Simulation summary

detailed balance with unit sticking on RPBE//rev-vdW-DF2 predicts that Al(C₂H₅)F₂/NiAl(110) with mixed Al/Ni termination (remark: the same calculation in rev-vdW-DF2 missed its lab check on binding energies) has a log10 of the desorption rate constant in s⁻¹ (200 °C) of 8.4, a log10 of the desorption rate constant in s⁻¹ (300 °C) of 10.0 and a log10 of the desorption rate constant in s⁻¹ (400 °C) of 11.1.